* Cd7HgSe7Te (space group P3m1), neutral Se vacancy (site 5 of 7), 48-atom cell, from the pure elements: PET-OMAD-S (machine-learned potential) formation energy 2.74 eV
* cobalt dioxide (CoO₂) (space group R3̄m), ultrathin sheet, 4L: LDA work function 7.95 eV
* Y2IrNi (space group Fm-3m): PBEsol formation energy -0.59 eV per atom
* ZrTiTe3 (space group P21/m): PBEsol lowest optical phonon at the zone centre (negative if imaginary) 63.81 cm⁻¹
* lithium niobite (LiNbO₂), vanadium-on-Nb substitution, sublattice concentration 1/8: LDA calculated widest gap near the Fermi level 1.331 eV, calculated gap between filled and empty levels 1.331 eV
* SrPbSe₂ (space group P4/mmm): PET-MAD-S 1.6 (machine-learned potential) (remark: without LO-TO splitting) highest zone-center phonon 154 cm⁻¹
* barium monosilicide (BaSi) (space group Pnma), (010) face, d_slab = 6.1 Å: PBEsol density of states within about 0.2 eV of the Fermi level 1.026 states/eV per atom
* PbCdSnTe₃ (space group Imm2), (100) face, d_slab = 6.6 Å: r2SCAN surface energy 0.47 J/m²
* LaYSi₂ (space group Amm2): r2SCAN mean distance from Y to its 6 nearest neighbours 3.095 Å
* ScCo₂C (space group P6₂22): HISS density of states within about 0.4 eV of the Fermi level 0.399 states/eV per atom
* In₂GaAs₂Sb (space group I4̄m2): PBEsol calculated band gap 0.00 eV
* La3BiIn4O12 (space group Pm): r2SCAN calculated band gap 3.46 eV
* Co₂PdNi₃ (space group C2/m), (010) face, d_slab = 11.4 Å: PBEsol magnetic moment 1.00 μB per atom
* Hf2TiPtS8 (space group P2/m): HSE06+D3 mean distance from Hf to its 6 nearest neighbours 2.513 Å
* iron indium selenide (FeIn₂Se₄) (space group I4̄2m), (101) face, d_slab = 10.3 Å: HSE06 calculated band gap 1.63 eV
* ZnGaAlSe3Te (space group P1), Sb substituting for Te, 1 in 5: PBEsol net spin moment of the cell 1 μB, largest spin moment on one atom 0.279 μB